{"formula": "(010) CdZn₄Se₄Te surface", "sg": "Imm2", "case": "8.2 Å thick", "xc": "r2SCAN", "ionization energy [eV]": 5.23}
{"formula": "La₃Au₄Sn₂ intermetallic", "sg": "C2/m", "case": "(010) surface plane, 4.7 Å thick", "xc": "r2SCAN+SOC", "work function [eV]": 4.06}
{"formula": "TaSn₂ intermetallic", "sg": "Fddd", "case": "(010) surface plane, 9.8 Å thick", "xc": "MGGAC", "work function [eV]": 4.17}
{"formula": "HfGaAl intermetallic", "sg": "P4/nmm", "case": "(001) surface plane, 20.9 Å thick", "xc": "LDA", "work function [eV]": 4.43}
{"formula": "Y3MnAl3Ge2", "sg": "P-62m", "xc": "r2SCAN", "remark": "not the ground state", "formation energy [eV/atom]": -0.72}
{"formula": "BaPt₂In intermetallic", "sg": "P6₃/mmc", "xc": "MACE-MPA-0 (machine-learned potential)", "remark": "without LO-TO splitting", "highest zone-center phonon frequency [cm-1]": 172}
{"formula": "lanthanum ruthenium rhodium arsenide (LaRuRhAs₂)", "sg": "I-4m2", "case": "Rh_La⁰ center, vs. pure elements, 25 atoms/cell", "xc": "PET-MAD-S 1.6 (machine-learned potential)", "formation energy [eV]": 3.67}
{"formula": "scandium tin oxide (Sc₃SnO)", "sg": "P4/mbm", "case": "(100) surface plane, 12.3 Å thick", "xc": "r2SCAN", "surface energy [J/m2]": 1.30}